Calculated properties

Formula; Symmetry; System; Functional; Density of states N(E) averaged over approximately E_F ± 0.4 eV [states/eV per atom]
Hf₄SnC₂As; No. 187; neutral vacant hafnium site (site 1 of 2), supercell size: 32 atoms; MS-B86bl; 0.392